Simulation summary

* double perovskite In2MnNiO6 (010), 10.6 Å slab: vdW-DF2 (remark: doubtful: it includes the strain energy of another functional's geometry) surface energy 1.20 J/m2